DFT results

According to r2SCAN+rVV10, C11H7Co2N3O7 (P-1, No. 2) has a minimum oxygen–hydrogen bond distance d_min of 0.97 angstrom, a minimum carbon–hydrogen bond distance d_min of 1.08 angstrom, a minimum carbon–oxygen bond distance d_min of 1.25 angstrom, a minimum carbon–nitrogen bond distance d_min of 1.32 angstrom, a first-neighbor distance r(C–C) of 1.39 angstrom and a minimum cobalt–nitrogen bond distance d_min of 2.02 angstrom. According to r2SCAN meta-GGA, IrP3O9 (Cc) has a minimum phosphorus–oxygen bond distance d_min of 1.48 angstrom and a minimum iridium–oxygen bond distance d_min of 2.01 angstrom. According to r2SCAN+rVV10, ordered Y2Sn0.25Ge0.75Te (R-3m, No. 166) has a minimum yttrium–germanium bond distance d_min of 2.91 angstrom, a minimum yttrium–tin bond distance d_min of 2.99 angstrom and a minimum yttrium–tellurium bond distance d_min of 3.10 angstrom. According to r2SCAN meta-GGA, LaIrSi (P4/nmm) has a minimum iridium–silicon bond distance d_min of 2.43 angstrom and a minimum lanthanum–silicon bond distance d_min of 3.11 angstrom.